Calculated properties

| formula | case | method | remark | result |
|---|---|---|---|---|
| Ru(0001)-(2×2) with 0.25 ML of O in hcp sites | surface Ru atom (bonded to 9 Ru, and to O of the adsorbate; 1.2 Å below the adsorbate-free surface's top heavy atom) beside intact adsorbed HCOOH, at a coverage of 0.99/nm² | PBEsol ΔSCF on r2SCAN+rVV10 geometries | - | binding energy Eb of the ruthenium 3d5/2 level with respect to the Fermi energy after calibration to one experimental line 279.78 eV; Ru 3d5/2 binding energy shift relative to the substrate peak -0.21 eV |
| bare RuAl(110) surface | Ru atom (bonded to 6 C, and to Al of the surface) of intact adsorbed (benzene)(1,3-cyclohexadiene)ruthenium, at a coverage of 1.00/nm² | RPBE ΔSCF on r2SCAN+rVV10 geometries | its lab check passed, but had no case like this; partly dissociated, with a bond stretched by over 18%; its calibration, in a metal, may not carry over; at best metastable, as a reacted form is lower; less sure for a transition metal in a compound | binding energy Eb of the ruthenium 3d5/2 level with respect to the Fermi energy after calibration to one experimental line 280.06 eV |